First-principles data

We ran r2SCAN on substitutional zirconium on the aluminum site (Zr_Al) (13-fold site) in Fe3Al2Si3 (P-1) (substitution level 1/8) (remark: doubtful) and found that its total spin moment ms of the cell is 1 μB and its largest atomic spin magnetic moment is 1.044 μB.

When substitutional gallium on the magnesium site (Ga_Mg) in alpha-Mg2C3 (substitution level 1/12) is calculated with PBEsol+D3(BJ) (remark: doubtful: it includes the strain energy of another functional's geometry), the ΔE_sub is 2.02 eV.